amorphous InGaZnO4, O atom (bonded to 1 In, 1 Ga and 1 Zn; 3.91 Å from the defect) at an O vacancy holding one H (charge -1; as H on metal; the missing O was bonded to 2 In and 1 Ga; nearest metals In at 1.9 Å, In at 2.5 Å, Ga at 3.1 Å, Ga at 3.7 Å and Ga at 3.8 Å) by r2SCAN (remark: not checked against measurements; a learned potential made the glass; it may ionize in a larger cell; metals trap two of the electrons, and in HSE06 such forms are almost never as stable as charge +1; without the cell's charged background, about 0.2 eV higher per unit of positive charge; with the core hole its sign may differ) => initial-state O 1s binding energy relative to the average for oxygen in the defect-free film -0.92 eV, ΔEB(O 1s, initial state) with respect to the same site in the defect-free cell -0.04 eV